optB88-vdW on rev-vdW-DF2 geometries run on H-capped diamond(111), each top C atom bonded to exactly one H, ordered monolayer of the alkyne C14H26 (C-H* + R-C≡CH → C-CH=CHR*, R = dodecyl), surface density 3.65 molecules per nm², 1 in each cell (remark: not checked against measurements) finished: energy of reaction per attached molecule starting from the unfunctionalised substrate and the gas (negative if downhill) = -2.50 eV
ωB97X-D3(BJ) run on pre-reactive complex for gas-phase ligand exchange between TaH3Cl2 and AlH3 to form TaH4Cl and AlH2Cl, spin multiplicity 1 finished: Ta–Cl distance (bond broken in the reaction) = 2.28 Å, Mayer bond index of the Ta-Cl bond that the reaction cleaves = 1.18, Al–H distance (bond broken in the reaction) = 1.72 Å, Mayer bond index of the Al-H bond that the reaction cleaves = 0.40, Ta–H distance (bond formed in the reaction) = 1.87 Å, Ta–H Mayer BO (bond made in the reaction) = 0.54